MACE-MPA-0 (machine-learned potential) run on rhombohedral TiTaCSi (space group R3m) finished: volume = 14 Å3/atom
DFT (LDA) run on hexagonal W3ReSe8 (space group P-6m2), +1.6% axial strain in the [11-20] direction finished: net spin moment = 0.0 μB/atom